Computed values

rev-vdW-DF2 gives PbCdSnTe3 (P3m1) a density of states within about 0.4 eV of the Fermi energy of 0.187 states/eV per atom.
PBEsol predicts that an In atom occupying a Si lattice site (site 4 of 4) in MoSi2C3 (P3m1) (6.25% In-doped) has a density of states within about 0.4 eV of the Fermi energy of 0.307 states/eV per atom.
PBEsol predicts that a Fe atom occupying a Ni lattice site (site 1 of 3) in Pt2Ni5 (R-3m) (5% Fe-doped) (remark: doubtful) has a density of states within about 0.4 eV of the Fermi energy of 1.359 states/eV per atom, a spin polarisation in the vicinity of the Fermi level of -61.67 %, a total magnetic moment per cell of 17.68 μB and a maximum local spin moment of 2.958 μB.
AM05 gives KCu4Se3 (P4/mmm) a density of states within about 0.4 eV of the Fermi energy of 0.477 states/eV per atom.
r2SCAN predicts that A15 Nb3Ir has a density of states within about 0.4 eV of the Fermi energy of 0.658 states/eV per atom, a G_H of 110.1 GPa, a Young's modulus E in the Hill approximation of 285.4 GPa, an elastic modulus C11 of 443.6 GPa, an elastic modulus C12 of 128.2 GPa and an elastic modulus C44 of 86.26 GPa.
rSCAN gives a neutral missing Zr atom (site 5 of 5) in ScZr (P3m1) (40 atoms/cell) a density of states within about 0.4 eV of the Fermi energy of 1.335 states/eV per atom.
revTPSS gives Pd2Si (palladium silicide) (Fm-3m) (remark: doubtful: the average over energy may be far from the value at the Fermi level itself, and can even change the other way) a density of states within about 0.4 eV of the Fermi energy of 0.440 states/eV per atom.
r2SCAN+rVV10 predicts that Ni substituting for Co in TiNbCo4 (F-43m) (1 in 16) has a density of states within about 0.4 eV of the Fermi energy of 1.241 states/eV per atom, a spin polarisation in the vicinity of the Fermi level of -0.82 % and a maximum local spin moment of 1.517 μB.
LAK predicts that a Ga atom occupying a Sn lattice site in SnGe5 (P3m1) (site fraction 1/4) has a density of states within about 0.4 eV of the Fermi energy of 0.108 states/eV per atom.
SCAN gives As substituting for Si in CaPd2Si2 (I4/mmm) (1 in 10) a density of states within about 0.4 eV of the Fermi energy of 0.473 states/eV per atom.
r2SCAN predicts that a neutral Ta vacancy (site 2 of 2) in Ta3NbC4 (I4/mmm) (32-atom cell) has a density of states within about 0.4 eV of the Fermi energy of 0.296 states/eV per atom.
r2SCAN gives neutral antisite Ti on the Si sublattice (site 2 of 6) in ordered Hf0.25Zr0.25Ti0.5Si2 (Cm) (24 atoms/cell) a density of states within about 0.4 eV of the Fermi energy of 0.282 states/eV per atom.